First-principles data

## monoclinic HfO2 (space group P21/c), interstitial Li, charge 0, spin 1/2, about C1 symmetry, nucleus: Hf with 7 O at 2.05 to 2.23 Å, 3.3 Å from the atom with the most spin
HSE06 results
remark: hardly checked against measurements for such a metal; this charge is never the stable one; the orbital term is left out, and may be large; the isotropic part lacks core polarization
principal ¹⁷⁷Hf hyperfine value (smallest in size): 15.1 MHz
principal ¹⁷⁷Hf hyperfine value (middle in size): 17.4 MHz
principal ¹⁷⁷Hf hyperfine value (largest in size): 18.0 MHz